[MACE-MPA-0 (machine-learned potential)] LuInC₃N₆ (R3): average volume per atom = 15 A^3/atom
[hybrid DFT (HSE06)] Ni₇Si (P-6m2): calculated E_gap = 0.0 eV
[DFT (PBEsol)] Hf3C2Sb (P63/mmc), -0.75% biaxial strain in the (0001) plane: density of electronic states g(E) within roughly 0.4 eV on either side of the Fermi level = 0.318 states/eV per atom, strain energy E_s = 1.928 meV atom⁻¹, avg. in-plane stress (+ = tension) = -2.679 GPa
[N12] CoCuAl₂ (Cmme): E_f = -0.4 eV atom⁻¹
[DFT (PBEsol)] In2GaAl2N5 (I-4m2): frequency of the lowest Γ-point optical mode (negative values denote imaginary frequencies) = 84.68 cm^-1
[PBEsol+DMFT] Fe₅Ga₇ (I4mm), cell parameters taken from Fe₅Sn₇: largest screened d-shell local moment in the paramagnetic phase = 2.341 μB, largest instantaneous d-shell moment m_inst = 2.638 μB
[DFT (PBEsol)] Ta₃NbFe₄Co₄Ga₄ (P-43m), 4 GPa: density of electronic states g(E) within roughly 0.4 eV on either side of the Fermi level = 0.614 states/eV per atom, DOS spin polarization near E_F = 49.61 %, maximum atom-resolved spin moment = 0.562 μB
[r²SCAN+rVV10] SnReS₄ (C2/m), 2 GPa (remark: doubtful: the run may have ended in a false, metastable or unconverged electronic or spin state): first-shell Re bond distance (max.) = 2.416 Å, volume change = -8.052 %
[hybrid DFT (HSE06)] LaSn (Pm-3m) (remark: without LO-TO splitting): highest-frequency Γ mode without LO–TO splitting = 103 cm^-1
[BEEF-vdW] Sc2MnMoO6 (R3): density of electronic states g(E) within roughly 0.2 eV on either side of the Fermi level = 0.387 states/eV per atom, DOS spin polarization near E_F = 99.99 %, maximum atom-resolved spin moment = 4.313 μB
[DFT (r2SCAN)] Ba₂SrAlO (P4/mmm): crystal density = 4.332 g/cm^3, mean distance to the closest neighbouring atom = 2.874 Å, cell parameter a = 5.526 Å, unit cell dimension c = 5.088 Å, average distance from the Al site to its 12 nearest neighbors = 3.806 Å
[DFT (r2SCAN)] CoNi₃Si₄ (R3), +3% (11-20) biaxial strain, out-of-plane dimension fixed: mean distance to the closest neighbouring atom = 2.362 Å, smallest first-neighbour distance of cobalt = 2.344 Å, first-shell Co bond distance (max.) = 2.470 Å
[SOGGA11] A-type Pu₂O₃, uniaxially strained by +3.6% along [11-20]: magnetic moment = 2.0 Bohr magnetons per atom
[DFT (PBEsol)] CuMn2Al3 (P4/mmm): crystal density = 5.532 g/cm^3, mean distance to the closest neighbouring atom = 2.556 Å, cell parameter a = 2.771 Å, unit cell dimension c = 9.941 Å, average distance from the Cu site to its 8 nearest neighbors = 2.579 Å
[DFT-LDA] FeRh₃Ni₃ (I4mm), cell parameters taken from FeCo₃Ni₃: density of electronic states g(E) within roughly 0.2 eV on either side of the Fermi level = 1.534 states/eV per atom, DOS spin polarization near E_F = -0.94 %, maximum atom-resolved spin moment = 0.880 μB
[hybrid DFT (HSE06)] MgBH₅ (C2/c): calculated E_g^dir = 6.274 eV, directionally averaged hole effective mass (harmonic mean) = 1.364 mₑ